First-principles data

Formula	Space group	Method	Result
triclinic MgVO5P	P-1, #2	r2SCAN+U	magnetization 0.26 T
monoclinic RhNi2	C2/c, #15	r²SCAN	magnetization 0.85 T; degree of spin polarisation at the Fermi energy -61 %
rhombohedral WTa3K2O12	R-3m, #166	r²SCAN	magnetization 0.041 T; degree of spin polarisation at the Fermi energy -98 %
monoclinic Ir2Rh3Ni3	C2/m, #12	r²SCAN	magnetization 0.41 T; degree of spin polarisation at the Fermi energy -4 %
rhombohedral Mo4AlS8	R3m, #160	r²SCAN	magnetization 0.050 T
monoclinic InCuCsCl6	C2, #5	r2SCAN+rVV10	magnetization 0.042 T
V6FeCo	P4/mmm	r²SCAN	magnetization 0.090 T; degree of spin polarisation at the Fermi energy -52 %
monoclinic FeCaF4	C2/c, #15	r2SCAN+U	magnetization 0.61 T
monoclinic V5KTe8	C2/m, #12	r2SCAN+rVV10	magnetization 0.32 T; degree of spin polarisation at the Fermi energy 94 %
triclinic YbNaP2S6	P-1, #2	r²SCAN	magnetization 0.051 T; degree of spin polarisation at the Fermi energy -77 %
KTl2UBr6	R3	r2SCAN+U	magnetization 0.087 T
Sr7CaMnFe7O24	R3m	r2SCAN+U	magnetization 0.80 T; degree of spin polarisation at the Fermi energy 72 %